DFT results

We ran r2SCAN meta-GGA on Mn on C's site in cubic diamond (C) (net spin 1 μB at charge 0 and 0 μB at charge -1) (remark: such values missed their lab check) and found that its emission width at 0 K (electron capture at charge 0) is 0.14 eV and its emission width at 0 K (hole capture at charge -1) is 0.14 eV. When interstitial Na (Na_i) in zinc-blende ZnS (optimal growth conditions for doping, Na at -1.02 eV on a chemical-potential scale where the pure element is 0) is calculated with r²SCAN with HSE06 band edges + a hydrogenic model with r²SCAN's band mass (remark: a lower state may be missing; not checked against measurements), the formation energy with Fermi level at valence band top (charge 0) is 2.98 eV. When an O atom (bonded to 3 In; to 4 In without the defect; 2.78 Å from the defect) at an O vacancy holding two H (charge 0; as two H on metals; the missing O was bonded to 2 In and 1 Zn; nearest metals Zn at 2.0 Å, In at 2.2 Å, In at 2.5 Å, Zn at 2.7 Å and In at 3.5 Å) in non-crystalline In-Zn oxide of metal composition In:Zn = 5:1 is calculated with HSE06 on r²SCAN geometries (remark: such values missed their lab check; a learned potential made the glass; includes a lasting rearrangement of the glass), the quadrupole coupling C_Q of ¹⁷O is 3.70 MHz. We ran rev-vdW-DF2 on the band of the symmetric C-H stretch of CH2 bonded to C and O (mixed with the symmetric C-H stretch of CH3 bonded to C; one mode per cell) at the reacting site after the step O-H* + SiMe3(OEt) → O-SiMe2(OEt)* + CH4 on amorphous SiO2 with a surface OH density of 4.1 nm⁻² (lateral cell size 1.5 nm²) (remark: one small patch, and a learned potential made the glass; the product may have lower forms) and found that its mean length of the stretching bonds is 1.104 Å.